DFT results

Ba4PdZn3 (Pmm2) by r2SCAN => cell length a 4.708 Å, b lattice parameter 4.781 Å, unit-cell edge length c 12.31 Å
Hf$_{2}$S$_{3}$Se$_{3}$Zr (P31m), ultrathin sheet, 1-layer slab by mTASK => m$_{e}$* 0.45 m_e
Ti4CoZn3 (P4/mmm), (110) surface, 8.5 Å film by HSEsol (remark: doubtful: it includes the strain energy of another functional's geometry) => surface energy 1.47 J m⁻²
(001) MoTa surface (Pmmm), film thickness 11.4 Å by BEEF-vdW (remark: doubtful: it includes the strain energy of another functional's geometry) => surface energy 2.70 J m⁻²